DFT results

crystal	space group	method	exciton binding energy Eb (Wannier–Mott model) [eV]	exciton radius in the hydrogenic Wannier-Mott model [Å]
ordered GaBr1.5Cl0.5	Cm	the Wannier-Mott model (on r²SCAN's masses and permittivity)	0.327	6.1
RbMgSF	P63mc	the Wannier-Mott model (on r²SCAN's masses and permittivity)	0.453	5.6